Calculated properties

CrSb₃S₈ (R3̄m) by rev-vdW-DF2 => net magnetic moment 0.14 μB per atom
AuAg3 (C2/m), (010) surface, 4.3 Å film by DFT-HSE06 (remark: doubtful) => work function 4.44 eV
AlGaHgTe₄ (I4̄), aluminum-site silicon, 1 in 5 by DFT-r2SCAN => lattice constant a 6.265 Å, lattice constant c 11.79 Å, mean distance from the doped site to its 4 nearest neighbours 2.600 Å, change in volume per atom 0.510 %
Cu₃Pt₃Ti₂ (101̄0) (R32), 10.1 Å film by DFT-r2SCAN => surface energy 2.02 J/m²